Computed values

Q: What does r2SCAN+rVV10 give for C$_{26}$H$_{20}$MnN$_{10}$O$_{4}$S$_{2}$ in P-1, no. 2?
A: The separation of the two highest valence bands in the VBM spin channel is 0.41 eV and the energy spacing ΔE between the α- and β-spin valence-band tops is 1.35 eV.

Q: What does r2SCAN+U give for HgFeNpO$_{6}$ in P4$_{2}$nm, no. 102?
A: The ΔE$_{hull}$ is 115 meV/atom, the density is 8.35 g/cm3 and the formation energy E$_{f}$ calculated with spin–orbit coupling (SOC) is -1.879 eV per atom.

Task: estimate the DFT-r2SCAN result for LaAg$_{4}$Ga$_{8}$ in I4/mmm, no. 139.
Answer: formation energy -0.15 eV per atom

Q: What does DFT-r2SCAN give for HoErCF$_{2}$ in P3m1, no. 156?
A: The conduction-band density-of-states effective mass is 1.3 m_0, the N$_{C}$ (300 K) is 3.9e+19 cm^-3, the energy separation to the next conduction band is 3.09 eV, the hole eff. mass is 2.3 m_0, the density of states effective mass of holes is 7.9 m_0 and the valence band effective density of states N$_{v}$ at 300 K is 5.6e+20 cm^-3.

Task: estimate the DFT-r2SCAN result for Ba$_{3}$CaRu$_{2}$O$_{9}$ in P-3m1, no. 164.
Answer: mean atomic spin moment of ruthenium including its induced spin density 2.7 μ_B

Task: estimate the DFT-r2SCAN result for Pd$_{3}$Cu$_{3}$Al$_{2}$ in Pmmm, no. 47.
Answer: modulus of rigidity (G) 65.3 GPa, modulus of elasticity 174 GPa, Poisson's ratio 0.33, density 8.83 g/cm3, hydrostatic bulk modulus 169 GPa and universal anisotropy index A^U 1.1

Task: estimate the DFT-r2SCAN result for HfZr$_{14}$Ti in Amm2, no. 38.
Answer: Ti NQCC (absolute value) 3.61 MHz and Ti NQR frequency ν$_{NQR}$ (highest line) 0.694 MHz

Q: What does DFT-HSE06 give for KFe$_{2}$O$_{4}$(O$_{2}$) in P-1, no. 2?
A: The calculated E$_{g}$ is 1.90 eV.

Task: estimate the DFT-r2SCAN result for InOF in Fddd, no. 70.
Answer: F 2p orbital occupancy per atom 5.6 and centre of gravity of the occupied F 2p states with respect to the top of the valence band -3.09 eV

Task: estimate the r2SCAN+U+rVV10 result for Ni$_{3}$(P$_{2}$O$_{7}$)$_{2}$ in P-1, no. 2.
Answer: mean net atomic charge of Ni from Bader analysis 1.49 e, mean net atomic charge of P from Bader analysis 3.89 e and mean net atomic charge of O from Bader analysis -1.43 e

Q: What does DFT-r2SCAN give for orthorhombic Ca4AuInN2 in Amm2?
A: The formation energy is -0.85 eV per atom.

Task: estimate the DFT-HSE06 result for Rb$_{2}$TlCaCl$_{5}$ in P4/mmm, no. 123.
Answer: calculated E$_{g}$ 4.52 eV

Task: estimate the DFT-r2SCAN result for Ca2PdGa10 in I4/mmm.
Answer: mean interband ε″ (800–2500 nm) 32

Q: What does r2SCAN+rVV10 give for SrTi$_{3}$Bi$_{4}$ in Fmmm, no. 69?
A: The N(E$_{F}$) is 0.33 per eV per atom.

Task: estimate the DFT-HSE06 result for C$_{12}$H$_{11}$ClN$_{4}$O$_{2}$Pd in C2/m, no. 12.
Answer: calculated E$_{g}$ 2.38 eV

Task: estimate the DFT-r2SCAN result for Tb$_{2}$HfS$_{5}$ in Pnma, no. 62.
Answer: modulus of rigidity (G) 50.5 GPa, modulus of elasticity 128 GPa, Poisson's ratio 0.27, density 6.71 g/cm3, hydrostatic bulk modulus 92.2 GPa and universal anisotropy index A^U 0.10